Within optB88-vdW, Sn3SiGe2C2 in Cmm2 (remark: doubtful: the cell and its end members may not have kept one structure) is found to have an alloy formation enthalpy from the P$\bar{4}$3m parent compounds Sn$_{3}$SiGe$_{4}$ and Sn$_{3}$SiC$_{4}$ of 251.5 meV atom⁻¹.